Simulation summary

| Formula | Space group | Case | Functional | Result |
|---|---|---|---|---|
| tetragonal Zr-W-Pt compound Zr$_{6}$WPt | #139 | -2.4% [110] uniaxial strain | PET-MAD-S 1.6 (machine-learned potential) | energy relative to the unstrained structure 4.006 meV/atom; σ (uniaxial, tension positive) -2.618 GPa |
| tetragonal Zr-Ti-Pd compound ZrTiPd | #129 | under biaxial strain of -1.6% in the (001) plane | MACE-MPA-0 (machine-learned potential) | energy relative to the unstrained structure 2.752 meV/atom; average in-plane stress (tensile positive) -1.556 GPa |
| Cd4Hg2S4TeSe | P1 | +4.5% biaxial strain in the (001) plane, other dimensions held | Stillinger-Weber (force field) | energy relative to the unstrained structure 43.64 meV/atom; average in-plane stress (tensile positive) 5.360 GPa |
| R-Nb2O5 | C2/m | -3% uniaxial strain along [001] | r2SCAN+D3(BJ)-ATM | energy relative to the unstrained structure 10.24 meV/atom; σ (uniaxial, tension positive) -8.453 GPa |
| rhombohedral Sb$_{2}$Te$_{3}$ | #166 | -1.6% [1$\bar{1}$00] uniaxial strain | optB88-vdW | energy relative to the unstrained structure 1.327 meV/atom; σ (uniaxial, tension positive) -0.783 GPa |
| Cl6 Ge1 Rb1 Sc1 | #149 | -2.25% biaxial strain in the (10-10) plane | BLYP | energy relative to the unstrained structure 2.752 meV/atom; average in-plane stress (tensile positive) -0.416 GPa |
| LaLu3N2Se2F2 | Cm | -1% biaxial strain in the (010) plane | PET-MAD-S 1.6 (machine-learned potential) | energy relative to the unstrained structure 1.763 meV/atom; average in-plane stress (tensile positive) -1.496 GPa |
| cubic niobium cobalt silicide NbCoSi | #216 | +3% [111] uniaxial strain | r2SCAN | energy relative to the unstrained structure 11.14 meV/atom; σ (uniaxial, tension positive) 8.213 GPa |
| rhombohedral In$_{5}$Ga$_{2}$Sb$_{3}$As$_{4}$ | #160 | uniaxial strain ∥ [0001]: -3.6%, transverse dimensions constant | r2SCAN | energy relative to the unstrained structure 13.13 meV/atom; σ (uniaxial, tension positive) -4.020 GPa |
| monoclinic Cu$_{2}$CdGeSeTe$_{3}$ | #8 | under biaxial strain of +1.5% in the (001) plane | MACE-MPA-0 (machine-learned potential) | energy relative to the unstrained structure 1.986 meV/atom; average in-plane stress (tensile positive) 0.747 GPa |
| monoclinic scandium bismuth oxide ScBiO$_{3}$ | #9 | (100)-plane biaxial strain: +3%, cell clamped out of plane | PET-OMat-S (machine-learned potential) | energy relative to the unstrained structure 14.76 meV/atom; average in-plane stress (tensile positive) 5.218 GPa |
| ZrIrSb | F-43m | -3.6% biaxial strain in the (001) plane, other dimensions held | r2SCAN | energy relative to the unstrained structure 71.04 meV/atom; average in-plane stress (tensile positive) -16.22 GPa |